Calculated properties

MnFe2Co2Ni7 [Pmmm], -3% biaxial strain in the (001) plane, other dimensions held by GGA-PBE => net moment 1.31 μB per atom
orthorhombic AlGaInAs$_{3}$ [Imm2, orthorhombic] by PBE+rVV10L (remark: doubtful: the gap is so narrow that the bands may be inverted) => hole mass (harmonic mean over directions) 0.055 m_e
orthorhombic In$_{10}$Rh$_{2}$ZrCa [Pmmm, orthorhombic], -2.4% uniaxial strain parallel to [001] by optB88-vdW => volume 23.0 Å³ per atom
monoclinic TiMoHf$_{2}$O$_{8}$ [Pm, monoclinic] by MACE-MPA-0 (machine-learned potential) (remark: not the ground state; without LO-TO splitting) => top optical phonon 658 cm⁻¹
rhombohedral Li$_{4}$SrCTe [R3m, rhombohedral] by PW91 => calculated band gap 0.00 eV
zinc-blende aluminium phosphide, (001) plane strained biaxially by +1.6%, remaining dimensions unchanged by r²SCAN (remark: without LO-TO splitting) => top optical phonon 424 cm⁻¹ [experiment: unstrained AlP (F-43m): zone-centre TO phonon 54.6 meV (300 K)]
trigonal AlBiO$_{3}$ [P3m1, trigonal] by PBE+D3(BJ) => energy of formation -1.78 eV per atom
monoclinic ordered Zr$_{0.25}$Ti$_{0.75}$O$_{2}$ [Cm, monoclinic], biaxially strained by -2% in the (100) plane by GFN1-xTB (tight binding) => energy relative to the unstrained cell 6.121 meV/atom, mean in-plane stress, positive in tension -4.390 GPa
rhombohedral NiFeC$_{2}$O$_{6}$ [R$\bar{3}$, rhombohedral] by PET-OMat-S (machine-learned potential) (remark: not the ground state; without LO-TO splitting) => top optical phonon 1378 cm⁻¹
tetragonal ordered Ba$_{0.5}$Sr$_{0.5}$TiO$_{3}$ [P4/mmm, tetragonal], ordering with P4/mmm symmetry, 67% of pairs unlike by GGA-PBE => energy relative to the Fm-3m order -2.931 meV/atom
Cu5NiSn2 [Pmm2], +1.2% uniaxial strain along [001] by LDA => volume 13.3 Å³ per atom
monoclinic TaAlCl$_{8}$ [P2, monoclinic] by PBE+D3(BJ) (remark: doubtful) => mean electron mass 4.17 electron masses
tetragonal TaAs (tantalum monoarsenide) [I4$_{1}$md, tetragonal] by PW91 => calculated band gap 0.00 eV
TiCo2Ta [P4/mmm] by GGA-PBE (remark: not the ground state; doubtful: it includes the strain energy of another functional's geometry) => energy of formation -0.23 eV per atom
monoclinic MoBaO$_{3}$ [C2/m, monoclinic], fixed BaBiO$_{3}$ cell by GGA-PBEsol => net moment 0.13 μB per atom
antifluorite K2PtCl6 [Fm-3m] by TPSS => energy of formation -1.23 eV per atom [experiment: formation enthalpy -1259 kJ/mol, or -1.45 eV/atom (298.15 K)]
L12 Cu$_{3}$Pd, (001) plane strained biaxially by +2%, remaining dimensions unchanged by MEAM (force field) => energy relative to the unstrained cell 9.440 meV/atom, mean in-plane stress, positive in tension 5.963 GPa
MgCu3O4 [P3m1] by MACE-MPA-0 (machine-learned potential) => volume 11.8 Å³ per atom
monoclinic FeCa$_{2}$SbO$_{6}$ [P2$_{1}$/m, monoclinic] by GGA-PBE (remark: not the ground state) => lattice constant a 5.507 Å, lattice constant b 7.769 Å, lattice constant c 5.666 Å, density 4.847 g/cm³, mean distance to the nearest neighbour 2.071 Å, β of the conventional cell 90.37 °
Cs2Cu2Br5I [Fmm2] by GGA-PBE (remark: without LO-TO splitting) => top optical phonon 277 cm⁻¹
TiSi3C4 [P-4m2] by GFN1-xTB (tight binding) (remark: doubtful) => mean electron mass 5.30 electron masses
cubic PtNi$_{7}$ [Fm$\bar{3}$m, cubic] by GGA-PBE => volume 11.6 Å³ per atom
thortveitite-type scandium pyrosilicate, biaxially strained by +1% in the (001) plane by GGA-PBEsol => mean electron mass 1.92 electron masses
cubic Cu$_{3}$Si$_{4}$O$_{12}$ [Im$\bar{3}$, cubic] by SevenNet-l3i5 (machine-learned potential) => bulk modulus 224 GPa
beta-elemental tin, biaxially strained by +1% in the (001) plane by PET-MAD-S 1.6 (machine-learned potential) => lowest optical phonon at the zone centre (negative if imaginary) 38.03 cm⁻¹
orthorhombic Co$_{3}$CdCa$_{2}$O$_{6}$ [Fmmm, orthorhombic] by PBE+U => net moment 0.00 μB per atom
tetragonal ordered W$_{0.5}$Mo$_{0.5}$O$_{3}$ [P4mm, tetragonal], (001) plane strained biaxially by -1.5%, remaining dimensions unchanged by PET-MAD-S 1.6 (machine-learned potential) => energy relative to the unstrained cell 8.677 meV/atom, mean in-plane stress, positive in tension -6.739 GPa
Al3P2As [C222] by PET-MAD-S 1.6 (machine-learned potential) => energy of formation -0.69 eV per atom
trigonal ordered Al$_{0.5}$Ga$_{0.5}$Sb [P3m1, trigonal] by PET-OMAD-S (machine-learned potential) (remark: without LO-TO splitting) => top optical phonon 310 cm⁻¹
orthorhombic InB$_{7}$P$_{8}$ [Imm2, orthorhombic] by PBE+D3(BJ) => density 2.716 g/cm³, mean distance to the nearest neighbour 1.898 Å, lattice constant a 3.301 Å, lattice constant b 27.67 Å, lattice constant c 5.868 Å, mean distance from the In site to its 3 nearest neighbours 2.171 Å
K2MnPI [Ima2] by GGA-PBE (remark: not the ground state) => net moment 1.00 μB per atom
Ga2AlAs3 [P-4m2], +4.5% biaxial strain in the (110) plane, other dimensions held by GGA-PBEsol => mean in-plane stress, positive in tension 5.901 GPa